Computed values

According to GGA-PBEsol, a neutral Ag vacancy in AgCu2SbTe4 in I-42m (40-atom cell, from the pure elements) has a formation energy of 0.39 eV.
According to GGA-PBEsol, a neutral I vacancy (next to 4 Na and 2 Rb) in RbNa4I5 in C2/m (30-atom cell, from the pure elements) has a formation energy of 3.60 eV.
According to LDA, the point defect S_N (5-fold site) in Mg2Ca7N6 in C2/m, no. 12 (on 1 of 12 sublattice sites) (remark: doubtful) has a net spin moment of the cell of 0.000 μB and a largest spin moment on one atom of 0.000 μB.
At the r²SCAN level, Pd3Ag8 in C2/m shows a volume of 16.6 Å³/atom.
At the r²SCAN+D3(BJ)-ATM level, the (10-10) surface of ZrCuAl in P-62m (22.7 Å film) shows a surface energy of 2.40 J/m2.
When SnSrO3 (Pnma) is measured, the optical gap is 3.88 eV (298 K, direct allowed transition, undoped, UV-visible absorption). According to HSEsol, SnSrO3 in Imma, no. 74 has a calculated widest gap near the Fermi level of 3.382 eV and a calculated gap between filled and empty levels of 3.382 eV.
According to LDA, a 2D slab of CrS2 in R3m, no. 160 (4-layer slab) has a hole mass (harmonic mean over directions) of 1.878 m_e.
At the r²SCAN+SOC level, V substituting for Ti in MgTi2Nb in P4/mmm (1 in 16) shows a density of states within about 0.4 eV of the Fermi level of 1.210 states/eV per atom.